First-principles data

r2SCAN on HSE06 geometries run on sapphire (aluminium oxide), Al vacancy defect paired with a Zn dopant on an Al site, charge -2, spin 1, about C1 symmetry finished: total aluminum spin population = -0.02 electrons, total oxygen spin population = 1.98 electrons, total zinc spin population = 0.04 electrons
r2SCAN+rVV10 run on clean Si(001)-2×1, with its top two layers of Ge, neutral Bi atom on Si's site, 2.36 nm² cell (remark: includes a rearrangement of the surface; the reference's carrier lies at the surface, so it depends on that one's depth) finished: mean Bi–host bond length in the third atomic layer (under a dimer row) = 2.78 Å
rev-vdW-DF2 run on single HfSe₂ sheet on a polar monolayer In₂Te₃ substrate of the α-In₂Se₃ structure type, 2×2 on √3×√3 cells, rotated by 30°, the polar layer strained to fit, the polar layer's dipole towards HfSe2, which lies on its fourfold side (remark: not checked against measurements; rough, as the gap is nearly or fully closed) finished: E_VBM(HfSe₂) − E_VBM(polar layer) = -0.489 eV, Ev of HfSe₂ (vacuum level below the polar layer set to zero) = -6.067 eV, conduction band edge difference (HfSe₂ minus polar layer) = -0.647 eV, vacuum-aligned CBM of HfSe₂ (vacuum reference below the polar layer) = -5.580 eV
ωB97M-V/SMD//B3LYP-D4 run on aqueous cleavage of the Ge-O bond of Ge(GeH3)3-OGeH3 (a cluster model of germanium's native oxide) by HF with H3O⁺, 3 further explicit waters, etchant at 1 mol/L, its parts already together, associative path (remark: this method missed its lab check) finished: free energy of activation ΔG_act (25 °C, max. rise from reactants or any prior minimum) = 8.9 kJ mol⁻¹, per-bond log10 TST rate (rate in s⁻¹) for 1 M preassociated etchant at T = 25 °C = 11.2
hybrid DFT (HSE06) run on ordered Hf₀.₅Zr₀.₅O₂ in Pc, H at an interstitial site paired with an Y dopant on a Hf site, polar orthorhombic phase, Hf and Zr in alternate (001) planes, charge -1, spin 1/2, about C1 symmetry, nucleus: Zr with 7 O at 2.10 to 2.30 Å and 1 H at 2.57 Å, with the most spin (remark: this charge is never the stable one) finished: atomic spin population (Voronoi partitioning) = 0.338 electrons, s-orbital spin population in the atom's PAW sphere = 0.033 electrons, l = 1 component of the spin population in the atom's PAW sphere = 0.004 electrons, integrated d spin density inside the atomic PAW sphere = 0.259 electrons, Nf↑ − Nf↓ in the atom's PAW sphere = 0.001 electrons
DFT (r2SCAN) run on interstitial H near the SiO₂/Si(111) interface, 9.0 Å into the Si from interface 2, bonded to 2 Si at charge +1, bonded to 1 Si at charge -1 (remark: one site in one model; a metastable level in HSE06; the same calculation in HSE06 missed its lab check) finished: ε(+1/0) − E_VBM, Si = 0.61 eV, ε(0/-1) − E_VBM, Si = 0.57 eV
DFT (r2SCAN) run on InAlP₂ (P-4m2) with a substitutional Mg concentration of 6.8×10²⁰/cm³ (6.25% of In lattice sites), ordered alloy, periodic array of neutral dopants, at the undoped r2SCAN lattice, no spin-orbit coupling (remark: not checked against measurements) finished: Fermi energy measured down from the top of the valence band in the dopant-free host with as many holes and a uniform neutralizing background = 0.211 eV
r2SCAN on r2SCAN+rVV10 geometries run on amorphous Si₄₀O₇₀ cell representing SiOₓ at x = 1.75, reaction Si-O + HCl → Si-Cl + H-O of one molecule with one Si-O bond, at one 1.65 Å bond picked for a low transition state, with the attacked Si bonded to 3 O and 1 Si, and the leaving O to 2 Si at an angle of 146° to the bond (remark: barely checked against measurements; the glass is a bond-switching model; probably about 0.2 eV too low, to judge by coupled cluster on molecules) finished: energy of the activated complex relative to the free gas and the bare glass = 1.10 eV, transition-state energy above the molecule's lowest state beside the bond = 1.32 eV
r2SCAN molecular dynamics run on fluorinated monoclinic HfO₂(1̄11) with 18.3 × 10¹⁴ F atoms/cm², one impact of a neutral 75 eV Ar atom, incident along the normal, aimed at a point 0.1 Å from the highest Hf atom, on a line that passes 0.54 Å from F 1.8 Å above the top and 0.10 Å from Hf at the top, slab at 0 K, depths below the host's highest atom, negative above it (remark: one trajectory, not a mean) finished: projectile nearest-neighbour distance after 20.7 fs = 1.86 Å, projectile nearest-neighbour distance after 27.9 fs = 1.73 Å, projectile nearest-neighbour distance after 50.5 fs = 2.37 Å, projectile nearest-neighbour distance after 70.8 fs = 2.90 Å, projectile nearest-neighbour distance after 92.3 fs = 2.82 Å, projectile nearest-neighbour distance after 113.7 fs = 3.67 Å
DFT-PBEsol run on elemental tantalum in Im3̄m, random distribution of Ga on the Ta sublattice, 3.0 per 100 lattice sites finished: typical nearest-neighbour Ga–Ga separation = 4.73 Å, typical separation of Ga from its nearest Ta neighbour = 2.83 Å, typical nearest-neighbour Ta–Ta separation = 2.82 Å
r2SCAN+rVV10 run on amorphous InGaZnO4 with 6.9 OH per nm², band of the bend of OH bonded to two Zn (mixed with the bend of OH bonded to Ga and In; the lower in wavenumber of 2 such; one mode per cell) at the reacting site after the step O-H* + O-WF5* → (O)2WF4* + HF (earlier: WF6 binds at O-H and loses F as HF), 1.2 nm² cell (remark: not checked against measurements; one small patch, and a learned potential made the glass; the product may have lower forms) finished: absolute IR intensity A per cell (E-field perpendicular to the surface) = 0.4 km/mol
PBEsol on HSE06 geometries run on 4H-carborundum, S dopant on a C site paired with a N dopant on a C site, 4H polytype, charge 0, spin 1/2, on the hexagonal site of C and the quasi-cubic site of C, about Cs symmetry, nucleus: C with 4 Si at 1.84 to 1.89 Å, 1.84 Å from the atom with the most spin (remark: probably depends on the cell's size; rough, as it's sensitive to the k-mesh) finished: A_iso(¹³C) = 48.7 MHz, ¹³C anisotropic hyperfine parameter b (A∥ = a + 2b) = 1.00 MHz
HSE06 ΔSCF run on a-Al₂O₃/a-InGaZn₄O₇ stack, O atom (bonded to 3 Al at 1.77 to 1.92 Å; 5.0 Å into the amorphous Al2O3 from the interface) in a stack (remark: atoms' shifts narrowly missed their lab check; one small model of the interface) finished: EB − ⟨EB⟩ for O 1s (average taken inside the amorphous Al₂O₃) = -0.36 eV
harmonic transition-state theory on rev-vdW-DF2 run on reaction Ir(acac)(CO)2* → Ir(CH3C(O)CC(CH3)O)(CO)2* + H* on Ir(211) precovered with 1.6 acac per nm², 1.82 nm² cell, acac: acetylacetonate (remark: this method missed its lab check on clean surfaces' barriers; the layer has a lower arrangement that the search missed; the layer rearranges into a higher form than its reference, and a lower one may exist; the search may have missed a lower arrangement of the layer; may be too fast, as any rise to the separated fragments isn't counted) finished: log10(sr) at 300 °C, with sr the reactive sticking coefficient without blocking by the layer = 0.0
r2SCAN on r2SCAN+rVV10 geometries run on Al(111) (clean surface), surface Al atom (bonded to 9 Al, and to Al of the adsorbate; 0.1 Å above the adsorbate-free surface's top heavy atom) beside the adsorbed product of the step AlMe3 → AlMe2* + Me*, coverage 0.91 per nm² (remark: the product may have lower forms) finished: ground-state Bader charge of Al = -0.08 e, Bader charge of Al with the core hole (hole charge included) = -1.50 e
r2SCAN + transition-state theory run on interstitial hydrogen in amorphous indium gallium zinc oxide (In:Ga:Zn = 2:1:3), 162-atom sample no. 1 (remark: a learned potential made the glass; not checked against measurements) finished: H/D isotope effect on diffusivity (DH/DD) at 100 °C = 1.6, H/D isotope effect on diffusivity (DH/DD) at 200 °C = 1.4, H/D isotope effect on diffusivity (DH/DD) at 300 °C = 1.3, H/D isotope effect on diffusivity (DH/DD) at 400 °C = 1.3